| Formula | Space group | Case | Theory | Remark | Result |
|---|---|---|---|---|---|
| ferroelectric orthorhombic HfO2 | - | W-on-Hf substitution (W_Hf), charge -2, spin 1, about C1 symmetry, nucleus: Hf with 7 O at 2.04 to 2.30 Å and 1 W at 2.88 Å, 2.88 Å from the atom with the most spin | r²SCAN on HSE06 geometries | hardly checked against measurements for such a metal; this charge is never the stable one; the electron may be partly the host's own; the isotropic part lacks core polarization | isotropic hyperfine coupling constant of ¹⁷⁷Hf -8.66 MHz; axial part (A∥ − A_iso)/2 of the ¹⁷⁷Hf hyperfine tensor -0.68 MHz |
| O vacancy with added F near the interface of SiO2 on the polar faces of 4H-SiC (model 3) | - | 0.8 Å into the amorphous SiO2 from interface 1, the Si face, (0001), of 4H-SiC against SiO2 | DFT-HSE06 | one site in one model; the passivant doesn't stay bonded at the defect; its depth differs with its charge; this method missed its lab check | thermodynamic charge-state transition energy (+1/0) measured from the valence band top of 4H-SiC 1.41 eV |
| (101) face of α-cristobalite (SiO2) bearing 4.9 single silanols (≡Si–OH) per square nanometre | - | reaction Mg-O-H* + LaCp3 → Mg-O-La(C5H5)2* + CpH (next cycle's ligand exchange; following O-H* + MgCp2 → O-Mg(C5H5)* + CpH and then O-Mg(C5H5)* + H2O → O-Mg(OH)* + CpH; the grafted Mg is bonded to two O and one OH of the surface), 1.63 nm² cell | RPBE//r²SCAN+rVV10 | not checked against measurements; the reference surface relaxed to a lower form; the starting fragment isn't quite the equation's | E(pre-reaction complex) − E(surface) − E(gas-phase reactant) 0.46 eV; reaction energy with reactants and products at infinite separation -0.63 eV; ΔE (separated reactants → adsorbed products, before desorption) 0.08 eV; desorption energy of the gas-phase product -0.71 eV |
| bare Mo(110) surface | - | band of the bend of CH bonded to two C and two Mo (mixed with the C-C stretch of CH bonded to two C and two Mo; C-C stretch of CH bonded to two C and Mo; the 2nd highest in wavenumber of 7 such; one mode per cell) at the reacting site before the step C5H5* + H* → CpH (earlier: CpH dissociates at a bond to H), 1.1 nm² cell | rev-vdW-DF2 | such values missed their lab check in r2SCAN+rVV10 | ν̃_harm 1256 cm^-1 |
| the reaction OCHCHCO* → OCCHCO* + H* on Rh(100) | - | - | rev-vdW-DF2 | - | r(C···H) of the scissile bond in the transition structure 1.39 angstrom; transition-state imaginary-mode wavenumber with immobile slab atoms, sign dropped 253 cm^-1; net adsorbate charge at the transition state from Bader analysis -0.72 e; ΔE_ZPE‡ for the forward reaction -0.17 eV |
| non-crystalline In-Ga oxide of metal composition In:Ga = 1:2 | - | Ga atom (bonded to 4 O; 3.36 Å from the defect) at interstitial H (charge -1; as H on metal; nearest metals Ga at 1.7 Å, In at 1.9 Å, In at 2.4 Å, Ga at 2.9 Å and Ga at 3.4 Å) | DFT-r2SCAN | not checked against measurements; a learned potential made the glass; usually not the lowest form at this charge; without the cell's charged background, about 0.2 eV higher per unit of positive charge; with the core hole its sign may differ | initial-state chemical shift of the Ga 1s binding energy from its mean in the defect-free film -0.02 eV; Ga 1s binding energy shift without final-state effects, relative to the same atom in the absence of the defect -0.32 eV |
| Si(001)/SiO2/Hf0.5Zr0.5O2 stack | - | O atom (bonded to 1 Si at 1.61 Å and 1 Zr at 1.97 Å with an angle of 125°; 5.1 Å from the defect's centre; 2.2 Å into the amorphous SiO2 from the SiO2/Hf0.5Zr0.5O2 interface nearest the channel's lower face) at interstitial H (charge -1; 1.8 Å into the amorphous SiO2 from the SiO2/Hf0.5Zr0.5O2 interface nearest the channel's lower face) in a stack | r²SCAN ΔSCF on HSE06 geometries | atoms' shifts narrowly missed their lab check; one small model of the interface | O 1s core-level shift relative to the mean binding energy inside the defect-free amorphous SiO2 on the channel's upper face -1.84 eV |
| GaN | - | B–N defect pair (B_Ga–N_i), charge +3, Cs symmetry, local vibrational mode: the 4th highest of 13 | DFT-r2SCAN | - | harmonic ¹⁴N → ¹⁵N isotope shift for the defect N atom -1.2 cm^-1; Δω_harm (¹¹B→¹⁰B at defect B) 21.9 cm^-1 |
| a bilayer of GaSe-type Ga2SSe (Se-Ga-Ga-S from the bottom) on PtSe2 in AbC BccB stacking | - | sites lettered from the bottom, anions in capitals, strained to a common lattice | HSE06-D3(BJ) on r²SCAN+rVV10 geometries | not checked against measurements; sensitive to the layer spacing, which this method didn't relax | energy relative to AbC AbbA stacking 5.27 meV per unit cell |
| the reaction Ta(CH3)(NH)Cl* → Ta(NH)Cl* + CH3* on N-terminated ε-TaN(10-11) | - | - | optB88-vdW//rev-vdW-DF2 | this method puts whole depositions too far uphill | ΔE of reaction with adsorbates at infinite separation 0.20 eV |
| sphalerite (ZnS) | - | Gd-on-Zn substitution (Gd_Zn) | DD-RSH-CAM | this method missed its lab check | maximum stable charge state 1 e |
| 4H-SiC | P63mc | Be–Sc defect pair (Be_Si–Sc_Si), in its lowest form at each charge | DD-r²SCAN | its two charges lie on unlike sites or axes; not checked against measurements | (-/2-) level relative to the valence band maximum 1.20 eV; pressure dependence of the (-1/-2) level above EV, d(ET − EV)/dP 24 meV/GPa; d[EC − ε(-1/-2)]/dP -21 meV/GPa |
| aqueous cleavage of the Si-O bond of Si(OH)3-OPO(OH)2 (a cluster model of phosphosilicate glass) by F⁻ with NH4⁺ | - | 3 further explicit waters, etchant at 1 mol/L, its parts already together, associative path | ωB97M-V/SMD//B3LYP-D4 | this method missed its lab check; the change with temperature is unreliable | Gibbs energy of activation at 80 °C taken as the largest increase from the reactants or any preceding minimum 32.9 kJ mol⁻¹; log10 of the Eyring rate constant per bond (s⁻¹) at 80 °C and 1 M preassociated etchant 8.0 |
| monoclinic Ga2O3 | - | F–vacancy defect pair (F_O–V_Ga), on the Ga site with 4 O neighbours at a mean 1.84 Å and the O site with 3 Ga neighbours at a mean 1.91 Å, net spin 1 μB at charge -1 and 0 μB at charge -2, in a metastable form at charge -2 | DFT-r2SCAN | such values missed their lab check | E(q = -1, Req of q = -2) − E(q = -1, Req of q = -1) 0.87 eV; Huang-Rhys parameter for charge state -1, from the relaxed geometry of charge state -2 21; effective phonon energy ħΩ in charge state -1, along the -1/-2 configuration coordinate 34 meV; E(q = -2, Req of q = -1) − E(q = -2, Req of q = -2) 1.15 eV; Huang-Rhys parameter for charge state -2, from the relaxed geometry of charge state -1 26; effective phonon energy ħΩ in charge state -2, along the -1/-2 configuration coordinate 38 meV |
| (10-10)-oriented β-phase Si3N4, starting from a bare surface, with 4.5 adsorbed H per square nanometer | - | reaction H(g) → H(surface), 1.32 nm² cell | r²SCAN+rVV10 | not checked against measurements; a rebuilt layer, which a real surface needn't reach | mean energy of reaction for building up this coverage from zero -4.03 eV |
| (110) surface of CuI | - | top Cu atom (originally bonded to 3 I) carrying 1 CH3 (the surface has 1 I fewer), 1.52 nm² cell | r²SCAN+rVV10 | includes a rearrangement of the surface | Cu Bader charge 0.36 e; total net charge on the ligands (Bader) -0.33 e; outward displacement Δz of the copper atom -1.24 angstrom; d_min(Cu–surface) 2.60 angstrom; number of surface bonds retained by the Cu atom 3 |